When In4Ga3P3As4 (space group R3m) (+1.5% uniaxial strain along [0001]) is calculated with GGA-PBEsol, the lowest zone-center optical phonon frequency (negative if imaginary) is 29.20 cm⁻¹.